Compound, Space group, Functional, Result
CaMgAg4, P6/mmm, r2SCAN meta-GGA, calculated band gap 0.00 eV
La2Pd4SbAs3, P-4m2, r2SCAN meta-GGA, colour CIELAB (L*) 73; colour CIELAB (a*) -1; colour CIELAB (b*) 0.00; colour CIELAB (C*) 1
Cs2CrCl5, P4/mmm, r2SCAN+U+rVV10, distance to the next valence band of its spin 0.00 eV
SrCrO3 (strontium chromite), P2_1/m, r2SCAN+U, elastic constant (C11) 284 GPa; elastic constant (C12) 90.2 GPa; elastic constant (C13) 98.4 GPa; elastic constant (C22) 323 GPa; elastic constant (C23) 88.4 GPa; elastic constant (C33) 278 GPa